Calculated properties

activated complex for hydrogen diffusion into the aluminum-terminated (110) face of Al$_{3}$Ti, between the most favorable site in the first 2.15 Å below the surface and the most favorable one 2.15–5 Å down, 1.4 H atoms/nm² / rev-vdW-DF2 / maximum host-atom displacement: 0.29 angstrom / host deformation energy: 0.15 eV
atomic F on the Mo/Si-terminated tetragonal MoSi2(110) surface, 5 F* per cell, areal density 9.3 nm⁻², weakest-binding F at its minimum-energy site, other F* staying adsorbed / rev-vdW-DF2 (remark: metastable, as a structure with a displaced host atom lies lower) / maximal host-lattice displacement u$_{max}$ produced jointly by all F atoms in the cell: 0.80 angstrom / lattice distortion energy of the host per cell, induced by all F atoms together: 1.37 eV
atomic H on the W(100) surface, 1.2 H atoms/nm², most stable site / rev-vdW-DF2 / maximum host-atom displacement: 0.43 angstrom / host deformation energy: 0.07 eV
atomic N on the Si-terminated C49-TiSi2(021) surface, axes a < c < b, 1.2 N atoms/nm², most stable site / rev-vdW-DF2 (remark: the real surface would probably be partly covered by its own adatoms) / maximum host-atom displacement: 0.12 angstrom / host deformation energy: 0.16 eV
subsurface interstitial S under the ferromagnetic Ni(100) surface, 1.8 S atoms/nm², most stable site 2.15 to 4.3 Å deep / rev-vdW-DF2 (remark: a host atom moved far off its site) / maximum host-atom displacement: 1.36 angstrom / host deformation energy: 2.65 eV
F adatom on the mixed Si/Ti-terminated Ti$_{5}$Si$_{3}$(0001) surface, 5 F* per cell, areal density 10.4 nm⁻², weakest-binding F at its minimum-energy site, other F* staying adsorbed / rev-vdW-DF2 (remark: metastable, as a structure with one of the layer's atoms under the surface lies lower) / maximal host-lattice displacement u$_{max}$ produced jointly by all F atoms in the cell: 0.67 angstrom / lattice distortion energy of the host per cell, induced by all F atoms together: 1.89 eV
subsurface N_i in Ru(10-11), N coverage of 1.5 atoms/nm², most favorable site 2.15 to 4.3 Å beneath the surface / rev-vdW-DF2 / maximum host-atom displacement: 0.16 angstrom / host deformation energy: 0.84 eV
atomic N on the Si-terminated NbSi2(10-12) surface, 1.0 N atoms/nm², most stable site / rev-vdW-DF2 / maximum host-atom displacement: 0.75 angstrom / host deformation energy: 0.56 eV